Calculated properties

| Compound | Symmetry | Theory | Result |
|---|---|---|---|
| KPdH₂ | P4/mmm, tetragonal | DFT (PBEsol) | line resistivity at 8 nm linewidth and 300 K (square cross-section) 5.9 μΩ·cm |
| Li₂PbSn₂ | P4/mmm, tetragonal | r2SCAN, for the best-conducting or the mean polarisation | lowest plasmon energy for the electric field along the most conductive direction or averaged over directions 13.01 eV |
| NbSe₃ | P2₁/m, monoclinic | DFT (r2SCAN) | width of the spectral range with hyperbolic behavior 0.73 eV; chroma 10; color coordinate L* 64; CIELAB red–green component 10; CIELAB yellow-blue coordinate b* -3; lowest principal plasma energy 1.40 eV |
| CsClO3 | R3m | at 0 K, r2SCAN | maximum r_ij^S 2.69 pm/V; clamped (n³r)_max 10.5 pm/V; largest clamped electro-optic figure of merit n³r/ε with ε along the field 1.95 pm/V |